Simulation summary

[MACE-MPA-0 (machine-learned potential)] rhombohedral IrLiO6Si2 (space group R3, No. 146): average volume per atom = 8.7 Å³/atom
[hybrid DFT (HSE06)] stannite Cu2GeTe4Zn, applied [001]–[100] shear of +3.38%: computed band gap = 0.29 eV
[DFT (r2SCAN)] orthorhombic Co2Ge3Hf3W (space group Amm2, No. 38): density of states within about 0.2 eV of the Fermi energy = 0.504 states/eV per atom, G_H = 97.32 GPa, Hill Young's modulus E_H = 248.6 GPa, Poisson's ratio ν_H in the Hill approximation = 0.277, polycrystalline longitudinal elastic wave velocity v_l = 5.037 km s⁻¹, polycrystalline transverse sound velocity = 2.796 km s⁻¹
[PET-OMAD-S+D3(BJ) (machine-learned potential)] rhombohedral As2CdRb4 (space group R-3m, No. 166), at the lattice parameters of K4CdAs2: G_H = 6.62 GPa, Hill Young's modulus E_H = 18.30 GPa, c11 = 37.06 GPa, c12 = 21.12 GPa, c13 = 18.45 GPa, c33 = 44.77 GPa
[DFT-PBEsol] Hf4MoN4 (space group I4/m), on the lattice of Hf4ZrN4: bulk elastic modulus = 202 GPa
[GAM] monoclinic Co7RuTa4 (space group P2/m, No. 10), (001) biaxial strain, ε = +1.2%: net magnetic moment μ = 0.67 Bohr magnetons per atom
[RS-DDH] tetragonal BrLaO2Pb (space group I4mm, No. 107): computed band gap = 4.32 eV
[vdW-DF] tetragonal Hf2N5Ti3 (space group I4/mmm, No. 139) (remark: doubtful: it includes the strain energy of another functional's geometry): formation energy from the elements = -1.88 eV per atom
[DFT (r2SCAN)] monoclinic Nb4PtRu5 (space group C2/m, No. 12): computed band gap = 0.00 eV
[DFT (r2SCAN)] tetragonal In3NiSc4 (space group P4/mmm, No. 123), NSP calculation: density of states within about 0.4 eV of the Fermi energy = 0.666 states/eV per atom, total energy relative to the FM-initialised calculation = 91.08 meV per Ni atom
[DFT (r2SCAN)] hexagonal YTe (yttrium monotelluride) (space group P63/mmc, No. 194) (remark: doubtful): density of states within about 0.2 eV of the Fermi energy = 0.433 states/eV per atom
[r²SCAN+rVV10] CoRh (space group Pnma): average volume per atom = 12.5 Å³/atom